| formula | space group | case | method | remark | result |
|---|---|---|---|---|---|
| Sc8Pt4Cu2ZnCd | P2/m | - | PBEsol | - | density of states within about 0.4 eV of the Fermi energy 0.661 states/eV per atom |
| WSi₂ | Pnma | +1.6% (001) biaxial strain, out-of-plane dimension fixed | rev-vdW-DF2 | - | density of states within about 0.4 eV of the Fermi energy 0.106 states/eV per atom |
| Nb₆C₅S | P3̄1m | - | PBEsol | - | density of states within about 0.4 eV of the Fermi energy 0.458 states/eV per atom |
| Ti₃W₃Al₂C₄ | P3m1 | ε = +1.6% along [0001], all other strain components zero | PBEsol | - | density of states within about 0.4 eV of the Fermi energy 0.392 states/eV per atom; E_strain 3.507 meV/atom; uniaxial stress σ (positive in tension) 5.890 GPa |
| IrAlO₄ | I4₁md | +2% uniaxial deformation along [110] | r²SCAN | - | density of states within about 0.4 eV of the Fermi energy 0.311 states/eV per atom; E_strain 2.049 meV/atom; uniaxial stress σ (positive in tension) 3.535 GPa |
| BaSn₆ | Cmcm | - | LDA | - | density of states within about 0.4 eV of the Fermi energy 0.337 states/eV per atom |
| La₅Cd₂Sn | I4/mcm | -3.6% biaxial strain parallel to (001) | r²SCAN | - | density of states within about 0.4 eV of the Fermi energy 1.311 states/eV per atom; E_strain 15.66 meV/atom; average in-plane stress (tensile positive) -1.328 GPa |
| MoZrSeTe₃ | P3m1 | +2.25% shear deformation between [112̄0] and [0001] | OFR2 | - | density of states within about 0.4 eV of the Fermi energy 0.315 states/eV per atom |
| Ir2Ga5 | C2/c | -2% uniaxial strain along [010] | r²SCAN | - | density of states within about 0.4 eV of the Fermi energy 0.167 states/eV per atom; E_strain 3.847 meV/atom; uniaxial stress σ (positive in tension) -3.804 GPa |
| MgTi₂O₄ | Cmcm | - | r²SCAN | - | density of states within about 0.4 eV of the Fermi energy 0.426 states/eV per atom |
| Pd₃Se₄ | Fd3̄m | at the lattice parameters of Mn₃Se₄ | LDA | - | density of states within about 0.4 eV of the Fermi energy 0.553 states/eV per atom |
| TaW4MoP6 | P3m1 | - | r²SCAN | - | density of states within about 0.4 eV of the Fermi energy 0.717 states/eV per atom |
| Ge₅MgSe₄Te₂ | Pmm2 | - | r²SCAN | - | density of states within about 0.4 eV of the Fermi energy 0.297 states/eV per atom |
| Co₃Zn₂B₂ | Cmmm | non-spin-polarized | r²SCAN | doubtful: the average over energy may be far from the value at the Fermi level itself, and can even change the other way | density of states within about 0.4 eV of the Fermi energy 0.702 states/eV per atom |
| NbWCo₁₀ | P312 | at p = 4.5 GPa | PBEsol | - | density of states within about 0.4 eV of the Fermi energy 1.354 states/eV per atom; spin polarisation near the Fermi level -23.53 %; maximum atom-resolved spin moment 0.997 Bohr magnetons |
| Zr₂Pt₂Se₅Te₃ | Pm | - | OFR2 | - | density of states within about 0.4 eV of the Fermi energy 0.248 states/eV per atom |
| PdAg3Au3In5 | P3m1 | - | WC | - | density of states within about 0.4 eV of the Fermi energy 0.382 states/eV per atom |
| TaV2Rh3Ni6 | C2/m | +3% biaxial strain in the (100) plane | HISS | - | density of states within about 0.4 eV of the Fermi energy 0.420 states/eV per atom |
| Ti₂CrCN₂ | Fmm2 | at p = 12 GPa | HSE06 | - | density of states within about 0.4 eV of the Fermi energy 0.176 states/eV per atom; maximum atom-resolved spin moment 2.358 Bohr magnetons |
| CrZrN2 | C2/m | spins parallel | PBEsol | - | density of states within about 0.4 eV of the Fermi energy 0.323 states/eV per atom; spin polarisation near the Fermi level -27.47 %; maximum atom-resolved spin moment 2.204 Bohr magnetons |
| Ta3Co7FeAl | P3m1 | - | LDA | - | density of states within about 0.4 eV of the Fermi energy 1.371 states/eV per atom; spin polarisation near the Fermi level -5.58 %; maximum atom-resolved spin moment 1.465 Bohr magnetons |
| RhPdIn₂ | Pm3̄m | - | r²SCAN | - | density of states within about 0.4 eV of the Fermi energy 0.477 states/eV per atom |
| Hf₂V₂SiGe | Cmmm | - | BLYP | - | density of states within about 0.4 eV of the Fermi energy 0.605 states/eV per atom |
| Ba₃Ta₂CrO₉ | P3̄m1 | ε = +2% along [0001], all other strain components zero | HSE06 | - | density of states within about 0.4 eV of the Fermi energy 0.111 states/eV per atom; spin polarisation near the Fermi level -88.41 %; maximum atom-resolved spin moment 2.459 Bohr magnetons |